Computed values

According to r2SCAN, Sc6Ru5In (Immm) has a 450 nm reflectance of 40 %, a 550 nm reflectance of 44 %, a 633 nm reflectance of 50 % and a 650 nm reflectance of 51 %. At the r2SCAN level, Ca2PdH6 (I4/mmm) shows an absolute value of eQV_zz/h at the palladium nucleus of 133 MHz and a highest ν_NQR(Pd) of 39.9 MHz.